Computed values

NaCrSe2 [R-3m, no. 166], +4.5% shear strain between [0001] and [1-100]; DFT-LDA; calculated band gap 0.65 eV
GaIn6P7 [R3m, no. 160], -2.4% biaxial strain in the (0001) plane; PBE+D4; calculated band gap 0.59 eV